Calculated properties

When the (001) surface of Ga4Rh (P-421c) (film thickness 6.5 Å) is calculated with PET-OMat-S (machine-learned potential), the E_surf is 0.89 J/m².

We ran PET-OMAD-S (machine-learned potential) on the (100) surface of MgSiTe4Tl2 (I-42m) (film thickness 16.7 Å) and found that its E_surf is 0.16 J/m².

When the (010) surface of HfSiTi (Pnma) (film thickness 9.1 Å) is calculated with GGA-PBEsol, the E_surf is 2.36 J/m².

When the (0001) surface of Cu2Sn3 (P63/mmc) (film thickness 12.6 Å) is calculated with LDA (remark: doubtful: it includes the strain energy of another functional's geometry), the E_surf is 0.86 J/m².